First-principles data

- Mg<sub>3</sub>Ni<sub>8</sub>Sn (space group R3m): r2SCAN meta-GGA density of states at the Fermi level 0.91 per eV per atom
- V<sub>2</sub>Cr<sub>4</sub>Al<sub>3</sub>C<sub>3</sub> (space group C2/c): r2SCAN meta-GGA density of states at the Fermi level 0.60 per eV per atom
- BaMg<sub>6</sub>Au<sub>3</sub> (space group P2<sub>1</sub>/m): r2SCAN meta-GGA density of states at the Fermi level 0.43 per eV per atom
- CaRu<sub>4</sub>P<sub>3</sub> (space group P4/mmm): r2SCAN meta-GGA density of states at the Fermi level 0.66 per eV per atom
- HfTi<sub>2</sub>Ga<sub>4</sub> (space group I4/mmm): r2SCAN meta-GGA density of states at the Fermi level 0.61 per eV per atom
- Ba<sub>5</sub>PtAu<sub>2</sub>O (space group Cmc2<sub>1</sub>): r2SCAN meta-GGA density of states at the Fermi level 0.48 per eV per atom
- MgZr4 (space group I4/m): r2SCAN meta-GGA density of states at the Fermi level 0.98 per eV per atom
- Mn<sub>4</sub>Co<sub>8</sub>Ga<sub>3</sub>Si (space group R-3m): r2SCAN meta-GGA density of states at the Fermi level 0.50 per eV per atom
- BaAgIn<sub>2</sub>Ga (space group I4mm): r2SCAN meta-GGA density of states at the Fermi level 0.37 per eV per atom
- LaAu<sub>10</sub>Bi (space group Pmmm): r2SCAN meta-GGA density of states at the Fermi level 0.36 per eV per atom
- NiSbSe (space group P213): r2SCAN meta-GGA density of states at the Fermi level 0.46 per eV per atom
- Sr<sub>3</sub>IrGa (space group Pmmn): r2SCAN meta-GGA density of states at the Fermi level 0.61 per eV per atom